Computed values

ωB97M-V/SMD//B3LYP-D4 predicts that the first transition state for Zr–O bond cleavage in Zr(OH)3-OZr(OH)3 (ZrO2 cluster model) by H3PO4 in water (1 further explicit water, etchant at 1 mol/L, a path on which the metal first binds the new group; at this point: Zr-O forms) has a bond order (Wiberg) of the Zr–O linkage to the departing fragment of 0.88, an intrinsic atomic orbital (IAO) charge on the Zr center of 1.83 e, an IAO charge on the leaving O of -0.82 e and a forming-bond Zr–O Wiberg index of 0.05.
ωB97M-V/SMD//B3LYP-D4 predicts that the second transition state in the aqueous cleavage of the Zr-O bond of Zr(OH)3-OZr(OH)3 (a cluster model of ZrO2) by F⁻ (6 further explicit waters, etchant at 1 mol/L, a path on which the metal first binds the new group; at this point: Zr-O breaks) has a bond order (Wiberg) of the Zr–O linkage to the departing fragment of 0.06, an intrinsic atomic orbital (IAO) charge on the Zr center of 1.81 e and an IAO charge on the leaving O of -0.85 e.
ωB97M-V/SMD//B3LYP-D4 predicts that the third saddle point along the reaction path for Zr–O bond rupture by H2SO4 in water-solvated Zr(OH)3-OZr(OH)3 (cluster model for ZrO2) (3 further explicit waters, etchant at 1 mol/L, its parts already together, a path on which the metal first binds the new group; at this point: H transfer) has a bond order (Wiberg) of the Zr–O linkage to the departing fragment of 0.28, an intrinsic atomic orbital (IAO) charge on the Zr center of 1.72 e and an IAO charge on the leaving O of -0.77 e.
ωB97M-V/SMD//B3LYP-D4 gives the second TS in the aqueous Zr-O bond-breaking reaction between H3PO4 and the Zr(OH)F2-OZr(OH)3 cluster model of ZrO2 (3 further explicit waters, etchant at 1 mol/L, a path on which the metal first binds the new group; at this point: H transfer) a bond order (Wiberg) of the Zr–O linkage to the departing fragment of 0.66, an intrinsic atomic orbital (IAO) charge on the Zr center of 1.85 e and an IAO charge on the leaving O of -0.87 e.
ωB97M-V/SMD//B3LYP-D4 predicts that the transition state of the first step in aqueous-phase Zr-O cleavage of the ZrO2 model compound Zr(OH)3-OZr(OH)3 by HF plus H3O⁺ (3 further explicit waters, etchant at 1 mol/L, its parts already together, a path on which the metal first binds the new group; at this point: Zr-F forms) has a bond order (Wiberg) of the Zr–O linkage to the departing fragment of 0.85.
ωB97M-V/SMD//B3LYP-D4 predicts that the first intermediate in the aqueous cleavage of the Zr-O bond of ZrF3-OSi(OH)3 (a cluster model of a silicate of Zr) by HF with H3O⁺ (3 further explicit waters, etchant at 1 mol/L, its parts already together, a path on which the metal first binds the new group; at this point: with the bond whole and a new group other than water on the metal) has a bond order (Wiberg) of the Zr–O linkage to the departing fragment of 0.76, an intrinsic atomic orbital (IAO) charge on the Zr center of 1.87 e and an IAO charge on the leaving O of -0.94 e.
ωB97M-V/SMD//B3LYP-D4 gives the second transition-state structure of HCl-mediated Zr-O bond rupture in aqueous Zr(OH)3-OSi(OH)3 (Zr silicate cluster) (3 further explicit waters, etchant at 1 mol/L, its parts already together, a path on which the metal first binds the new group; at this point: 2 H transfers) a bond order (Wiberg) of the Zr–O linkage to the departing fragment of 0.36, an intrinsic atomic orbital (IAO) charge on the Zr center of 1.65 e and an IAO charge on the leaving O of -0.93 e.